{"compound": "GeSb2SeTe3", "space_group": "Imm2", "method": "PBEsol", "E_form [eV atom⁻¹]": -0.04}
{"compound": "FeMoSi2", "space_group": "P2_1", "system": "under +1.5% shear between [010] and [100]", "method": "PBEsol", "DOS near E_F (about ±0.2 eV) [states/eV per atom]": 0.781, "spin polarization near the Fermi level [%]": 3.16, "maximum local spin moment [μ_B]": 0.334, "strain energy E_s [meV atom⁻¹]": 0.995, "tangential stress [GPa]": 1.674}
{"compound": "ordered WSe1.5Te0.5", "system": "free-standing 2D crystal, +1.5% in-plane uniaxial strain perpendicular to the shortest lattice vector", "method": "PBE", "lattice parameter a [Å]": 3.371, "b lattice parameter [Å]": 5.929, "nearest-neighbor distance averaged over all atoms [Å]": 2.584, "out-of-plane distance between the outermost atoms [Å]": 3.555, "minimum first-shell distance around W [Å]": 2.552, "largest W–ligand distance in the first coordination shell [Å]": 2.743}
{"compound": "MoGeC2", "space_group": "P3m1", "method": "PBEsol", "calculated VBM–CBM gap [eV]": 0.00}